DFT results

HSE06 on r2SCAN geometries gives an O atom (bonded to 2 In, 1 Ga and 1 Zn; 3.21 Å from the defect) at an O vacancy (charge 0; the missing O was bonded to 2 In, 1 Ga and 1 Zn; nearest metals Zn at 1.5 Å, In at 1.9 Å, Ga at 2.1 Å, In at 3.0 Å and Ga at 3.6 Å) in amorphous InGaZnO4 (cooled at 3 K/ps) (remark: such values missed their lab check; a learned potential made the glass; includes a lasting rearrangement of the glass) a ¹⁷O quadrupole coupling constant (C_Q) of 4.06 MHz.